Computed values

The etch step (*CH2)2(*O)SiF + HF(g) → (*CH2)(*O)SiF2 + *CH3 (HF breaking the Si-C back bond; CH2 in place of two of the site's O neighbours) on α-cristobalite SiO2(101) with 4.9 single silanols per nm² (1.63 nm² cell) was studied in r²SCAN+rVV10 (remark: this method missed its lab check on barriers), where its forward activation barrier starting from the adsorbed reactant equals 2.17 eV, its transition-state energy relative to the separated reactants equals 1.48 eV and its reverse barrier equals 2.55 eV.
The etch step (*Ge)(*GeH)(*Si)Si(OH) + H2O(g) + H2O(g) → (*GeH)(*Si)Si(OH)2 + *GeH + H2O(g) (H2O breaking the Si-Ge back bond, with a second H2O as the proton's relay) on Si0.5Ge0.5(100)-(2×1), with one H on each dimer atom (at the Si that starts bonded to O at 1.66, Si at 2.36, Ge at 2.40 and Ge at 2.47 Å, whose 2.40 Å bond breaks, 1.22 nm² cell) was studied in RPBE//r²SCAN+rVV10 (remark: r2SCAN+rVV10 missed its lab check on barriers; one random arrangement of the alloy), where its E(TS) − E(adsorbed reactants) equals 1.76 eV, its transition-state energy relative to the separated reactants equals 1.54 eV and its reverse barrier from the adsorbed products equals 1.16 eV.